First-principles data

When a Mo-for-Hf substitution in monoclinic hafnium dioxide (net spin 0 μB at charge +2 and 1 μB at charge +1) is calculated with DD-r2SCAN (remark: the host also self-traps holes; such barriers missed their lab check, and real ones can be far lower), the classical capture barrier from the configuration-coordinate curves (hole capture at charge +1) is 0.54 eV and the Marcus capture barrier (hole capture at charge +1) is 0.41 eV.
We ran DFT-HSE06 on a Si antisite on the N site in beta-trisilicon tetranitride in P6_3/m, No. 176 (on the N site with 3 Si neighbours at a mean 1.74 Å, net spin 1 μB at charge 0 and 0 μB at charge -1, in a metastable form at charge 0) (remark: one charge is never the lowest (negative U); from an extrapolated curve; such barriers missed their lab check, and real ones can be far lower) and found that its classical capture barrier from the configuration-coordinate curves (hole capture at charge -1) is 0.79 eV.
We ran DD-r2SCAN on an Ag-for-Ga substitution in GaN (gallium(III) nitride) (net spin 1 μB at charge -1 and 0 μB at charge -2, in a metastable form at charge -1) (remark: such barriers missed their lab check, and real ones can be far lower) and found that its classical capture barrier from the configuration-coordinate curves (electron capture at charge -1) is 0.63 eV, its Marcus capture barrier (electron capture at charge -1) is 0.70 eV and its Marcus capture barrier (hole capture at charge -2) is 1.42 eV.
We ran HISS on a H interstitial in 4H-carborundum in P6_3mc, No. 186 (net spin 1 μB at charge 0 and 0 μB at charge -1, in a metastable form at charge -1) (remark: one charge is never the lowest (negative U); from an extrapolated curve; such barriers missed their lab check, and real ones can be far lower) and found that its classical capture barrier from the configuration-coordinate curves (hole capture at charge -1) is 0.29 eV.